Calculated properties

MACE-MPA-0 (machine-learned potential) gives Sc3Te2Se in P-3m1 (-3% uniaxial strain along [0001]) a strain energy of 3.583 meV per atom and a σ (uniaxial, tension positive) of -1.581 GPa.
DFT-LDA predicts that MgBeAsH in P3m1 has a calculated bandgap energy of 0.00 eV.
DFT-LDA gives NbRuZn in P6_3/mmc a formation energy of 0.13 eV/atom.
DFT-LDA predicts that Rh4PtAl5 in P4/mmm (remark: doubtful: it includes the strain energy of another functional's geometry) has a formation energy of -1.06 eV/atom.
HSE06 hybrid DFT gives HfIn in P4/nmm a calculated bandgap energy of 0.00 eV.
DD-PBE0 gives InBiO4 in Cmcm a calculated Eg (direct) of 1.882 eV.
GAM predicts that SnCu in R-3m (remark: doubtful: it relaxed to a cell whose proportions differ from the given one's by over 8%) has a density of states within about 0.2 eV of the Fermi energy of 0.323 states/eV per atom, a mean magnitude of the group velocity on the Fermi surface of 13.17 10⁵ m/s and an energy relative to the P63/mmc phase of -51.97 meV per atom.
DFT-LDA gives RhNiCuIn in F-43m a density of states within about 0.2 eV of the Fermi energy of 0.319 states/eV per atom and a mean magnitude of the group velocity on the Fermi surface of 5.645 10⁵ m/s.